hybrid DFT (HSE06) gives Zn7Pt (Fm-3m) a N(E) within ~0.4 eV of E_F of 0.216 states/eV per atom. DFT (r2SCAN) gives ordered Cs0.5K0.5S (Imm2) a lattice constant a of 4.942 Å, a unit-cell parameter b of 7.262 Å, a unit-cell edge length c of 8.666 Å, a crystal density of 2.522 g/cc, a ⟨d_NN⟩ of 2.711 Å and an average distance from K to its 6 nearest neighbors of 3.363 Å. DFT-LDA predicts that Ta2Zr4C5 (C2/m) has a N(E) within ~0.4 eV of E_F of 0.296 states/eV per atom. vdW-DF2 predicts that an InPt2Sc3(101) slab (P4/mmm) (9.4 Å film) (remark: doubtful: it includes the strain energy of another functional's geometry) has an E_surf of 1.13 J/m². DFT (PBEsol) gives AgRb2Cl7 (C2/m) a m_h* (harmonic average over directions) of 2.042 m0, a Voigt–Reuss–Hill shear modulus of 4.60 GPa, a Young's modulus E in the Hill approximation of 12.24 GPa, a ν (Hill average) of 0.330 and a longitudinal acoustic velocity (polycrystalline average) of 2.463 km/s. DFT-LDA gives a Sb-for-Se substitution in Ba3SeF3 (R-3) (1 in 4) (remark: doubtful: the moment doesn't fit the electron count, so bands are partly filled on this k-mesh) a total spin magnetic moment of the cell of 0.857 μ_B and a maximum spin magnetic moment on a single atom of 0.097 μ_B. DFT (PBEsol) predicts that a P-for-N substitution in Co2RhFeN (P2/m) (1 in 6) has a substitution energy E_sub of 0.66 eV. DFT (PBEsol) gives a S-for-O substitution in RaB2SnO6 (R-3) (1 in 18) a substitution energy E_sub of 3.41 eV. DFT (r2SCAN) gives a Re-for-Si substitution in Heusler FeCo2Si (1 in 8) (remark: doubtful) a substitution energy E_sub of 3.01 eV. r²SCAN+D3(BJ) predicts that LaFI2 (P63/mmc) has a lattice constant a of 4.283 Å, a unit-cell edge length c of 15.74 Å, a crystal density of 5.469 g/cc, a ⟨d_NN⟩ of 2.899 Å and a mean interlayer distance of 7.869 Å. DFT (r2SCAN) gives a vanadium-for-Ti substitution (3-fold site) in W4Ti4C5 (R3m) (1 in 8) a N(E) within ~0.4 eV of E_F of 0.455 states/eV per atom. HSE03 gives the (010) surface of MgLu2TiO6 (P21/c) (11.1 Å film) a calculated energy gap of 4.59 eV.